First-principles data

With r²SCAN+U, we obtain for rutile-type FeF₂ (remark: without scattering by spins) an a-axis lattice thermal conductivity κ_lat at 300 K (r2SCAN+U, phonon BTE) of 8.05 W/(m·K), a κ_lat,b (300 K, BTE, r²SCAN+U) of 8.05 W/(m·K), a r²SCAN+U Boltzmann transport lattice thermal conductivity κ_lat along [001] at 300 K of 11.24 W/(m·K), a lattice thermal conductivity along the most conductive direction at 300 K (BTE, r2SCAN+U) of 11.24 W/(m·K) and an orientation-averaged κ_ph at 300 K with all elements monoisotopic (Boltzmann transport, r2SCAN with a Hubbard U correction) of 9.13 W/(m·K).

Calculations on monoclinic Ti₃V₂O₉ [C2/c] with r²SCAN+U (remark: without scattering by spins) yield an a-axis lattice thermal conductivity κ_lat at 300 K (r2SCAN+U, phonon BTE) of 6.60 W/(m·K), a κ_lat,b (300 K, BTE, r²SCAN+U) of 6.36 W/(m·K), a r²SCAN+U Boltzmann transport lattice thermal conductivity κ_lat along [001] at 300 K of 6.62 W/(m·K), a lattice thermal conductivity along the most conductive direction at 300 K (BTE, r2SCAN+U) of 6.91 W/(m·K) and an orientation-averaged κ_ph at 300 K with all elements monoisotopic (Boltzmann transport, r2SCAN with a Hubbard U correction) of 6.58 W/(m·K).

Calculations on rhombohedral CuFeO₃ [R3̄] with r²SCAN+U (remark: without scattering by spins) yield an a-axis lattice thermal conductivity κ_lat at 300 K (r2SCAN+U, phonon BTE) of 14.62 W/(m·K), a κ_lat,b (300 K, BTE, r²SCAN+U) of 14.62 W/(m·K), a r²SCAN+U Boltzmann transport lattice thermal conductivity κ_lat along [001] at 300 K of 16.37 W/(m·K), a lattice thermal conductivity along the most conductive direction at 300 K (BTE, r2SCAN+U) of 16.37 W/(m·K) and an orientation-averaged κ_ph at 300 K with all elements monoisotopic (Boltzmann transport, r2SCAN with a Hubbard U correction) of 15.30 W/(m·K).

With r²SCAN+U, we obtain for monoclinic LiNi₃AlO₅ [C2/m] (remark: without scattering by spins) an a-axis lattice thermal conductivity κ_lat at 300 K (r2SCAN+U, phonon BTE) of 13.19 W/(m·K), a κ_lat,b (300 K, BTE, r²SCAN+U) of 8.96 W/(m·K), a r²SCAN+U Boltzmann transport lattice thermal conductivity κ_lat along [001] at 300 K of 11.70 W/(m·K), a lattice thermal conductivity along the most conductive direction at 300 K (BTE, r2SCAN+U) of 13.23 W/(m·K) and an orientation-averaged κ_ph at 300 K with all elements monoisotopic (Boltzmann transport, r2SCAN with a Hubbard U correction) of 11.28 W/(m·K).

Calculations on orthorhombic LiMnVO₄ [Cmcm] with r²SCAN+U (remark: without scattering by spins) yield an a-axis lattice thermal conductivity κ_lat at 300 K (r2SCAN+U, phonon BTE) of 6.08 W/(m·K), a κ_lat,b (300 K, BTE, r²SCAN+U) of 5.57 W/(m·K), a r²SCAN+U Boltzmann transport lattice thermal conductivity κ_lat along [001] at 300 K of 6.98 W/(m·K), a lattice thermal conductivity along the most conductive direction at 300 K (BTE, r2SCAN+U) of 6.98 W/(m·K) and an orientation-averaged κ_ph at 300 K with all elements monoisotopic (Boltzmann transport, r2SCAN with a Hubbard U correction) of 6.23 W/(m·K).

Calculations on orthorhombic LiNiSbO₄ [Imma] with r²SCAN+U (remark: without scattering by spins) yield an a-axis lattice thermal conductivity κ_lat at 300 K (r2SCAN+U, phonon BTE) of 13.10 W/(m·K), a κ_lat,b (300 K, BTE, r²SCAN+U) of 20.93 W/(m·K), a r²SCAN+U Boltzmann transport lattice thermal conductivity κ_lat along [001] at 300 K of 13.26 W/(m·K), a lattice thermal conductivity along the most conductive direction at 300 K (BTE, r2SCAN+U) of 20.93 W/(m·K) and an orientation-averaged κ_ph at 300 K with all elements monoisotopic (Boltzmann transport, r2SCAN with a Hubbard U correction) of 16.05 W/(m·K).

With r²SCAN+U, we obtain for monoclinic Li₃CuFe₂O₆ [C2/m] (remark: without scattering by spins) an a-axis lattice thermal conductivity κ_lat at 300 K (r2SCAN+U, phonon BTE) of 6.69 W/(m·K), a κ_lat,b (300 K, BTE, r²SCAN+U) of 11.46 W/(m·K), a r²SCAN+U Boltzmann transport lattice thermal conductivity κ_lat along [001] at 300 K of 5.86 W/(m·K), a lattice thermal conductivity along the most conductive direction at 300 K (BTE, r2SCAN+U) of 11.46 W/(m·K) and an orientation-averaged κ_ph at 300 K with all elements monoisotopic (Boltzmann transport, r2SCAN with a Hubbard U correction) of 8.45 W/(m·K).

With r²SCAN+U, we obtain for monoclinic SrCuCdF₇ [P2₁/c] (remark: without scattering by spins) an a-axis lattice thermal conductivity κ_lat at 300 K (r2SCAN+U, phonon BTE) of 0.88 W/(m·K), a κ_lat,b (300 K, BTE, r²SCAN+U) of 0.96 W/(m·K), a r²SCAN+U Boltzmann transport lattice thermal conductivity κ_lat along [001] at 300 K of 0.98 W/(m·K), a lattice thermal conductivity along the most conductive direction at 300 K (BTE, r2SCAN+U) of 1.00 W/(m·K) and an orientation-averaged κ_ph at 300 K with all elements monoisotopic (Boltzmann transport, r2SCAN with a Hubbard U correction) of 0.94 W/(m·K).

Calculations on cubic MgMo₂O₄ [Fd3̄m] with r²SCAN+U+rVV10 (remark: without scattering by spins) yield an a-axis lattice thermal conductivity κ_lat at 300 K (r2SCAN+U, phonon BTE) of 29.27 W/(m·K), a κ_lat,b (300 K, BTE, r²SCAN+U) of 29.27 W/(m·K), a r²SCAN+U Boltzmann transport lattice thermal conductivity κ_lat along [001] at 300 K of 29.27 W/(m·K), an orientation-averaged κ_ph at 300 K with all elements monoisotopic (Boltzmann transport, r2SCAN with a Hubbard U correction) of 31.35 W/(m·K) and a lattice thermal conductivity along the most conductive direction at 300 K (BTE, r2SCAN+U) of 29.27 W/(m·K).

Calculations on Sr6MnSc(BO3)6 [P-1] with r²SCAN+U (remark: without scattering by spins) yield an a-axis lattice thermal conductivity κ_lat at 300 K (r2SCAN+U, phonon BTE) of 2.22 W/(m·K), a κ_lat,b (300 K, BTE, r²SCAN+U) of 2.25 W/(m·K), a r²SCAN+U Boltzmann transport lattice thermal conductivity κ_lat along [001] at 300 K of 2.19 W/(m·K), a lattice thermal conductivity along the most conductive direction at 300 K (BTE, r2SCAN+U) of 2.61 W/(m·K) and an orientation-averaged κ_ph at 300 K with all elements monoisotopic (Boltzmann transport, r2SCAN with a Hubbard U correction) of 2.31 W/(m·K).

With r²SCAN+U, we obtain for CaNiP2O7 [P-1] (remark: without scattering by spins) an a-axis lattice thermal conductivity κ_lat at 300 K (r2SCAN+U, phonon BTE) of 2.16 W/(m·K), a κ_lat,b (300 K, BTE, r²SCAN+U) of 2.53 W/(m·K), a r²SCAN+U Boltzmann transport lattice thermal conductivity κ_lat along [001] at 300 K of 1.81 W/(m·K), a lattice thermal conductivity along the most conductive direction at 300 K (BTE, r2SCAN+U) of 2.59 W/(m·K) and an orientation-averaged κ_ph at 300 K with all elements monoisotopic (Boltzmann transport, r2SCAN with a Hubbard U correction) of 2.17 W/(m·K).

Calculations on ferberite (FeWO₄) with r²SCAN+U (remark: without scattering by spins) yield an a-axis lattice thermal conductivity κ_lat at 300 K (r2SCAN+U, phonon BTE) of 4.93 W/(m·K), a κ_lat,b (300 K, BTE, r²SCAN+U) of 3.55 W/(m·K), a r²SCAN+U Boltzmann transport lattice thermal conductivity κ_lat along [001] at 300 K of 7.23 W/(m·K), a lattice thermal conductivity along the most conductive direction at 300 K (BTE, r2SCAN+U) of 7.51 W/(m·K) and an orientation-averaged κ_ph at 300 K with all elements monoisotopic (Boltzmann transport, r2SCAN with a Hubbard U correction) of 5.25 W/(m·K).